Calculated properties

bare copper(111), reaction 2 CH3SO3* → C2H6SO3* + SO3* at a full inhibitor layer of methanesulfonic acid (bound by MeSO3H → CH3SO3* + ½ H2; 5.4 per nm²), 1.48 nm² supercell by r2SCAN+rVV10 -> Bader net atomic charge of the reacting Cu at the saddle point 0.19 e, Bader net atomic charge of the reacting C at the saddle point 0.16 e, Bader net atomic charge of the reacting S at the saddle point 2.69 e
Cu2O(100) slab with 5.6 bridge-bonded OH per nm² (native Cu oxide model), reaction Ru(EtCp)2 → C14H17Ru* + H* (by C-H scission, and then H2O leaves to the gas; Ru(EtCp)2 = bis(ethylcyclopentadienyl)ruthenium) at a full inhibitor layer of aniline (bound by aniline + OH* → C6H6N* + H2O; 4.2 per nm²), less one molecule per cell,, 1.43 nm² supercell by r2SCAN+rVV10 (remark: an unconfirmed saddle) -> Bader net atomic charge of the reacting Cu at the saddle point 0.56 e, Bader net atomic charge of the reacting O at the saddle point -1.18 e, Bader net atomic charge of the reacting C at the saddle point -0.44 e, Bader net atomic charge of the reacting H at the saddle point 0.44 e